Crystal; Symmetry; Case; Functional; Remark; Formation energy E_f [eV]
rhombohedral Ti₂AlC (titanium aluminum carbide); R3m; neutral Al vacancy (VAl), 64-atom cell, μi = μi(pure element); DFT-r2SCAN; -; 2.8
tetragonal intermetallic MoSn₂; I4/mcm; neutral Mo-on-Sn antisite defect (MoSn), 24-atom supercell, Mo-rich conditions; DFT-r2SCAN; -; 2.2
monoclinic intermetallic Ag₂GaAl₆; C2/m; neutral N in an interstitial position (Nᵢ), 27-atom cell, μi = μi(pure element); DFT (LDA); doubtful: it includes the strain energy of another functional's geometry; -1.2
tetragonal intermetallic TaW₂Mo₅; I4/mmm; neutral W vacancy (VW), 32-atom cell, μi = μi(pure element); DFT-PBEsol; -; 4.0
Lu5Si3; P63/mcm; neutral Si vacancy, 32-atom cell, Lu-rich; DFT-HSE06; doubtful: it includes the strain energy of another functional's geometry; 1.2
rhombohedral Hf₃ZrTiN₅ (hafnium zirconium titanium nitride); R3m; neutral Zr vacancy (VZr), 40-atom cell, μi = μi(pure element); OFR2; doubtful: it includes the strain energy of another functional's geometry; 2.3
orthorhombic ordered Hf₀.₆Ti₀.₄C; Immm; neutral C vacancy (VC) (site 3 of 3), 30-atom cell, μi = μi(pure element); DFT-HSE06; doubtful: it includes the strain energy of another functional's geometry; 0.2
monoclinic NiNb₂S₆ (nickel niobium sulfide); C2/m; neutral Nb vacancy (VNb), 27-atom cell, μi = μi(pure element); DFT-r2SCAN; doubtful: it includes the strain energy of another functional's geometry; 6.7
triclinic Pt₅S₄Se₃Te₃; P1; neutral Pt vacancy (VPt) (next to 2 S, 2 Se and 2 Te), 30-atom cell, μi = μi(pure element); HSE06+D3(BJ); doubtful: it includes the strain energy of another functional's geometry; 2.7
KMnSbI6; P312; neutral K interstitial, 27-atom cell, from the pure elements; DFT (LDA); doubtful: it includes the strain energy of another functional's geometry; -1.4
tetragonal intermetallic Sc₂HfIr₉; P4/mmm; neutral N in an interstitial position (Nᵢ), 24-atom cell, μi = μi(pure element); PET-OMAD-S (machine-learned potential); -; 0.9
orthorhombic AsCa₂MgP; Cmc2₁; neutral As vacancy (VAs), 30-atom cell, μi = μi(pure element); TPSS; doubtful: it includes the strain energy of another functional's geometry; 4.1
Zr3Nb2Ge3; P63/mcm; neutral Zr-on-Nb antisite, 32-atom cell, from the pure elements; rMS-RPBEl; doubtful: it includes the strain energy of another functional's geometry; -0.3
tetragonal ordered W₀.₇₅Mo₀.₂₅; P4/mmm; neutral C in an interstitial position (Cᵢ), 32-atom cell, μi = μi(pure element); r²SCAN+D3(BJ)-ATM; -; 2.0
cubic Sr₂TiRuO₆ (strontium titanium ruthenium oxide); Fm3̄m; neutral Sr vacancy (VSr), 40-atom cell, μi = μi(pure element); r²SCAN+D3(BJ)-ATM; doubtful: it includes the strain energy of another functional's geometry; 6.6
orthorhombic ZrInSb₂ (zirconium indium antimonide); Amm2; neutral H in an interstitial position (Hᵢ), 24-atom cell, μi = μi(pure element); DFT-r2SCAN; -; 0.8